Calculated properties

Task: estimate the r2SCAN result for Ni9Hf2As (space group P4/mmm).
Answer: interband ε2 (3 eV) 19 and interband ε2 (5 eV) 8.8

Q: What does r2SCAN give for Ga3Rh2Sc (space group Cmcm)?
A: The interband ε2 (3 eV) is 12 and the interband ε2 (5 eV) is 9.4.

Q: What does r2SCAN give for Zn5PdMg2 (space group I4/mmm)?
A: The interband ε2 (3 eV) is 8.2 and the interband ε2 (5 eV) is 3.2.

Q: What does r2SCAN give for VW (space group Pm-3m)?
A: The interband ε2 (3 eV) is 20 and the interband ε2 (5 eV) is 26.

Q: What does r2SCAN give for Al2NbZr (space group Pnma)?
A: The interband ε2 (3 eV) is 17 and the interband ε2 (5 eV) is 10.

Task: estimate the r2SCAN result for Pt4Ni4V (space group I4/mmm).
Answer: interband ε2 (3 eV) 14 and interband ε2 (5 eV) 6.0

Q: What does r2SCAN give for Ga2Pd4La (space group P42/mnm)?
A: The interband ε2 (0.5 eV) is 67, the interband ε2 (0.75 eV) is 49, the interband ε2 (1 eV) is 32, the interband ε2 (1.25 eV) is 32, the interband ε2 (1.5 eV) is 24 and the interband ε2 (2 eV) is 21.

Q: What does r2SCAN give for LaRh4Ir2 (space group I4/mmm)?
A: The interband ε2 (0.5 eV) is 119, the interband ε2 (0.75 eV) is 71, the interband ε2 (1 eV) is 55, the interband ε2 (1.25 eV) is 38, the interband ε2 (1.5 eV) is 37 and the interband ε2 (2 eV) is 28.